Computed values

formula; symmetry; system; method; remark; result
amorphous oxide of Ga and Zn in the atomic ratio 2:1; -; O atom (bonded to 2 Ga and 1 Zn at 1.82 to 1.98 Å) (the lower in coupling of 2 such), defect-free quenched configuration #8; LAK on r²SCAN geometries; "such values missed their lab check; a learned potential made the glass"; ¹⁷O quadrupole coupling constant (C_Q) 4.90 MHz
beryllium-doped HfO2 in the polar Pca2_1 phase, Be on 3.12% of cation sites with compensating V_O on 1.56% of O sites; -; (001)-oriented film at -2% epitaxial strain, biaxial, one Hf31BeO63 special quasirandom structure, uniform switching through the t-phase; LDA; "the same calculation in r2SCAN+rVV10 missed its lab check; the tetragonal structure is distorted; real films switch at far lower fields"; "theoretical intrinsic coercivity from the steepest slope of the polarization-reversal path, forward 16.7 MV/cm; intrinsic coercive field from the maximum slope of the switching path, backward 16.5 MV/cm"
silica; P4_2/mnm, #136; mode I cleavage on (100), rutile prototype, Strukturbericht C4; r2SCAN; "this method missed its lab check; leaves out plastic flow and lattice trapping"; "mode I critical stress intensity factor from the Griffith criterion, minimized over crack-front directions 1.13 MPa m^0.5; mode I critical stress intensity factor from the Griffith criterion, maximized over crack-front directions 1.15 MPa m^0.5"
a single Zn adatom at an A step (with a square microfacet) of Zn(0001); -; -; transition-state theory on r²SCAN+rVV10; "this method missed its lab check on barriers; the prefactor is assumed, and may be tenfold off"; "Γ_hop per path for step descent at 25 °C 1.7e+10 s⁻¹; Γ_hop per path for step descent at 100 °C 3.6e+10 s⁻¹"
amorphous oxide of In and Ga in the atomic ratio 1:2; -; "O atom (bonded to 1 In and 2 Ga; 3.57 Å from the defect) at an O vacancy (charge +2; the missing O was bonded to 3 Ga; nearest metals Ga at 2.1 Å, Ga at 2.4 Å, Ga at 2.5 Å, In at 3.2 Å and Ga at 3.3 Å)"; r2SCAN; "such values missed their lab check; a learned potential made the glass"; "¹⁷O quadrupole coupling constant (C_Q) 6.03 MHz; ηQ 0.25"
MgF2(110); -; reaction Mg(CH3CN)* + 2 F* → Mg vacancy + MgF2(CH3CN)(g) at a top Mg atom (originally bonded to 5 F), 1.58 nm² cell; RPBE//r²SCAN+rVV10; not checked against measurements; energy required for desorption of the etch product 4.10 eV
monoclinic ZrO2; P21/c; Cl on O's site next to La on Zr's site, charge +1, spin 1/2, on the O site with 3 Zr at a mean 2.09 Å, about C1 symmetry, nucleus: Cl with 2 O at 2.35 to 2.68 Å, 3 Zr at 2.49 to 2.97 Å and 1 La at 2.84 Å, part of the defect, 2.35 Å from the atom with the most spin; PBEsol on HSE06 geometries; "this charge is never the stable one; the isotropic part lacks core polarization; in a test radical the isotropic part was over 25% off the all-electron value"; "Fermi contact term for ³⁵Cl 52.1 MHz; axial part b of the chlorine-35 hyperfine interaction (where A∥ = a + 2b) 33.8 MHz"
wurtzite aluminum nitride; -; As replacing N (As_N), μ_tot(q = +1) = 1 μB, μ_tot(q = 0) = 0 μB; HISS; "from an extrapolated curve; such barriers missed their lab check, and real ones can be far lower"; hole capture barrier Eb (classical, CCD, initial charge state q = 0) 0.25 eV